Simulation summary

r2SCAN+rVV10 run on La4Rh3Bi8 (space group P-4m2, no. 115) finished: formation energy = -0.7 eV/atom
r2SCAN run on V2NiPt3 (space group Cmmm, no. 65) finished: nearest neighbours (Ni–Pt) = 2.68 Å, nearest neighbours (V–Pt) = 2.69 Å